a Wulff-shaped particle of α-PbO2-type (Pbcn) TiO2 (with water at a chemical potential of -1.5 eV from a free molecule's energy at 0 K, from bulk and surface energies alone) was studied in LDA on r2SCAN+rVV10 geometries (remark: the same calculation in r2SCAN+rVV10 missed its lab check; probably wrong, as the bulk phases come out in the wrong order), where its equivalent sphere diameter above which it is more stable than the rutile (P42/mnm) phase (at that phase's density) equals 8.9 nm.
Within r2SCAN+rVV10//rev-vdW-DF2, HCOOH* dissociation to COOH* + H* on CO/Ir(111) with 3.9 CO species/nm² (surface cell area 1.03 nm²) (remark: the same calculation in rev-vdW-DF2 missed its lab check on clean surfaces' barriers) is found to have an intrinsic activation energy of the surface step, from the adsorbed reactant of 0.75 eV, an Ea,rev (from separately adsorbed products) of 1.39 eV and a change in apparent activation energy relative to the clean surface, both measured from the gas phase of 0.13 eV.